DFT results

With ωB97M-V/C-PCM//B3LYP-D4, we obtain for the aqueous hydrolysis of the silicon model compound Si(OH)3-SiF3 at the Si-Si bond (associative reaction in pure water with 3 more waters included explicitly) (remark: this method missed its lab check) a Gibbs energy barrier at 25 °C (largest rise from the reactants or any minimum reached first) of 57.9 kJ/mol and a log10 of the Eyring rate per bond in s⁻¹ (25 °C, in pure water) of 2.7.
With hybrid DFT (HSE06), we obtain for hafnium incorporated on the silicon sublattice next to oxygen incorporated on the nitrogen sublattice (Hf_Si–O_N) in beta-silicon nitride (charge 0, spin 1/2, on the N site with 3 Si at a mean 1.73 Å, about Cs symmetry, nucleus: Si with 1 O at 1.70 Å and 3 N at 1.70 to 1.75 Å, 2.96 Å from the atom with the most spin) (remark: this charge is never the stable one; the isotropic part lacks core polarization) a principal ²⁹Si hyperfine value (smallest in size) of -10.7 MHz, a principal ²⁹Si hyperfine value (middle in size) of -11.4 MHz and a principal ²⁹Si hyperfine value (largest in size) of -13.0 MHz.
Calculations on an N atom (in C10H24N3W; bonded to 2 C and W) of reacted W(NtBu)2(NMe2)2 (split into C10H24N3W (on Mo) and C2H6N (on Mo)) on bare Mo(110) (coverage 0.65 per nm²) with RPBE ΔSCF on r2SCAN+rVV10 geometries (remark: its lab check passed, but had no case like this; other products may be lower) yield a core-level N 1s binding energy (from the Fermi level, calibrated to one measured line) of 398.49 eV.
With r2SCAN+rVV10, we obtain for the reaction La-O + NH3 → La-NH2 + H-O of one molecule with one La-O bond in La2Si2O7 in non-crystalline form (minimum from a search over such bonds) (remark: barely checked against measurements; a learned potential made the glass; probably about 0.2 eV too low, to judge by coupled cluster on molecules; the search is unsure in glasses with a metal; the attacked bond doesn't fully break) a transition-state energy (relative to the free gas and the empty glass) of -0.10 eV.
With DD-PBE0 on HSE06 geometries, we obtain for zirconium incorporated on the aluminum sublattice next to an aluminum-site vacancy (Zr_Al–V_Al) in AlN (aluminum nitride) (charge -1, spin 1/2, about C1 symmetry, nucleus: N with 4 Al at 1.89 to 1.90 Å, 2.89 Å from the atom with the most spin, the higher in isotropic coupling's size of 2 such) an isotropic ¹⁴N hyperfine coupling a of 4.33 MHz, an axial ¹⁴N hyperfine coupling b (A∥ = a + 2b) of 2.04 MHz, a quadrupole coupling eQVzz/h of ¹⁴N of -0.05 MHz and a net spin on the atom (in its Voronoi cell) of 0.035 electrons.
With transition-state theory on r2SCAN+rVV10, we obtain for the ligand transfer F* + SnCl4 → Cl* + SnFCl3, which hands Cl to a top Mg atom (originally bonded to 5 F) on MgF2(110) (1.58 nm² cell) (remark: this method missed its lab check on barriers; a higher saddle may lie on the way; a lower path may exist; the products lie above the transition state; the saddle may be that of another motion) a log10 of the rate constant of crossing the barrier in s⁻¹ (from the adsorbed state, 150 °C) of 3.9, a log10 of the rate constant of crossing the barrier in s⁻¹ (from the adsorbed state, 250 °C) of 5.5 and a log10 of the rate constant of crossing the barrier in s⁻¹ (from the adsorbed state, 350 °C) of 6.6.
With harmonic transition-state theory on r2SCAN+rVV10//rev-vdW-DF2, we obtain for the reaction SiHCl3* → SiHCl2* + Cl* on Co/Si-terminated CoSi(100) precovered with 8.5 Cl per nm² (1.17 nm² cell) (remark: the same calculation in rev-vdW-DF2 missed its lab check on clean surfaces' barriers; the surface itself rearranges; the saddle has no imaginary mode on a rigid slab; the layer rearranges into a higher form than its reference, and a lower one may exist; the slab's lower magnetic state isn't used) a log10 of the forward rate constant in s⁻¹ (200 °C) of -16.7, a log10 of the forward rate constant in s⁻¹ (300 °C) of -11.9 and a log10 of the forward rate constant in s⁻¹ (400 °C) of -8.5.
Calculations on interstitial H in amorphous In-Al-O with an In/Al atomic ratio of 2/1 (site mean) with DFT (r2SCAN) (remark: a learned potential made the glass; not checked against measurements; some of its traps are shallow in r2SCAN, and may ionise in a larger cell) yield an energy as a hydroxyl beside two trapped electrons less that as a hydride (charge -1) of -0.44 eV.
With r2SCAN with semicore states, we obtain for a Ga atom (bonded to 4 O at 1.81 to 1.93 Å) in InGaZnO4 quenched into the amorphous state at 3 K ps⁻¹ (no defects, quench #6) (remark: such values missed their lab check; a learned potential made the glass) a quadrupole coupling C_Q of ⁷¹Ga of -24.2 MHz.
With HSE06 on r2SCAN+rVV10 geometries, we obtain for wurtzite AlN with Be on 16.7% of the cation sites and Ge on 16.7% of the cation sites (stress-free, one quasi-random Al32Be8Ge8N48 cell) (remark: this method missed its lab check) a calculated band gap (counting any defect levels) of 4.33 eV.
Calculations on a surface O atom (bonded to 3 Zn, and to Ti of the adsorbate; level with the adsorbate-free surface's top heavy atom; one of 2 alike) beside the adsorbed product of the step Ti(OiPr)4 → Ti(OiPr)3* + OiPr* on bare wurtzite ZnO(10-10) (coverage 0.75 per nm²) with r2SCAN ΔSCF on r2SCAN+rVV10 geometries (remark: its lab check passed, but had no case like this; the product may have lower forms) yield a core-level O 1s binding energy (from the vacuum level of the adsorbate-free surface, calibrated to one measured line) of 535.57 eV, a core-level O 1s binding-energy shift (relative to the substrate's own line) of 0.10 eV, an initial-state part of the O 1s shift (relative to the substrate's own line) of 0.24 eV and a final-state (screening) part of the O 1s shift (relative to the substrate's own line) of -0.14 eV.
Calculations on vacancy-compensated Sc-doped HfO2 in the antipolar Pbca structure, 6.25% Sc on cation sites, 1.56% V_O on O sites (Hf30Sc2O63 SQS supercell, one configuration, matched to the polar phase's (111) plane at -1% biaxial strain, own lowest-energy orientation) with DFT (r2SCAN) (remark: not checked against measurements) yield a shortest edge of the pseudocubic cell of 4.997 Å, a middle edge of the pseudocubic cell of 5.054 Å and a longest edge of the pseudocubic cell of 5.218 Å.